Compound  Case  Method  Remark  Isotropic hyperfine constant a_iso for C-13 on the atom carrying the most spin, charge state -1 [MHz]
regular C–C bond with 2 extra H near the interface of SiO2 on both polar faces of 4H-SiC (model 4)  interface 1 (SiO2 on the silicon face, (0001), of 4H-SiC), 1.1 Å into the 4H-SiC  DFT-HSE06  one site in one model; this method missed its lab check  215.7